PET-OMat-S (machine-learned potential) run on cubic Ni2ZnPb in Fm-3m, cell parameters taken from Ni2ZnGe finished: bulk modulus K = 284 GPa
PBE run on fcc copper finished: bulk modulus K = 134 GPa; vs measured: bulk modulus 131 GPa
LDA run on wurtzite zinc selenide finished: bulk modulus K = 71 GPa; vs measured: ZnSe (zincblende, F-43m): bulk modulus 64.7 GPa (low-temperature limit)
LDA run on tetragonal ordered MgS0.8Se0.2 in I4/mmm finished: bulk modulus K = 80 GPa
PBE+D3 run on InBNP in P-6m2 finished: bulk modulus K = 64 GPa
PBEsol run on fcc palladium finished: bulk modulus K = 206 GPa; vs measured: bulk modulus 180.8 GPa (fcc)
PBE run on monoclinic K2LaScTe4 in C2/m finished: bulk modulus K = 27 GPa
MACE-MPA-0 (machine-learned potential) run on Sr2TiIrO6 in P4/mbm finished: bulk modulus K = 162 GPa
PBE run on trigonal ZrMoN2 in P-3m1 finished: bulk modulus K = 279 GPa
MEAM (force field) run on α-iron, b.c.c. input cell finished: bulk modulus K = 173 GPa; vs measured: bulk modulus 172 GPa (polycrystal, 298 K)
PET-OMAD-S (machine-learned potential) run on cubic ordered Sc0.25Al0.75N in Pm-3m finished: bulk modulus K = 248 GPa
rigid-ion Morse (force field) run on trigonal CoZn5O6 in P3m1 finished: bulk modulus K = 145 GPa